Computed values

Crystal, Symmetry, Case, experiment, Theory, Result
HgF₃, Cmmm, -, -, r2SCAN, density 6.41 g/cm3; formation energy with respect to competing phases 33 meV/atom; energy of cohesion 2.01 eV atom⁻¹; N(E_F) 0.16 per eV per atom
Co₃SbO₆, R3, -, -, r2SCAN+U, ΔE_f -1.4 eV atom⁻¹
Zr2RhCd, Fm-3m, -, -, r2SCAN, net magnetization 0.0 μB per atom
La₂MnPdO₆, P2₁/c, -, -, r2SCAN, net magnetization 0.0 μB per atom
Ba₃Sr₄V₂O₁₁, I4/mmm, -, -, r2SCAN+U+rVV10, energy of the lowest non-ferromagnetic order relative to the ferromagnetic state -68 meV per magnetic atom
α-yttrium fluorosulfide, -, -, "density 4.79 g/cm³ (tetragonal PbFCl type, X-ray density)", HSE06, computed smallest valence-to-conduction band separation at the same k-point 2.24 eV; density 4.80 g/cm3; formation energy with respect to competing phases 3 meV/atom
Sr₂LuTaO₆, R3̄, -, -, r2SCAN, ΔE_f -3.5 eV atom⁻¹
Na3InCl6, P-31c, -, -, HSE06, computed smallest valence-to-conduction band separation at the same k-point 5.40 eV
CsCuBr₂, C2/c, -, -, r2SCAN+rVV10, net magnetization 0.0 μB per atom
(H₃O)KBeF₄, P3, -, -, HSE06, computed smallest valence-to-conduction band separation at the same k-point 8.78 eV
monoclinic vanadium(III) oxide, -, -, V2O3 (R-3c): density 4.87 g/cm³ (293 K), r2SCAN+U+rVV10, density 4.94 g/cm3
thallium(I) orthovanadate, R3m, no spin, -, r2SCAN, cell volume per atom 19 A^3/atom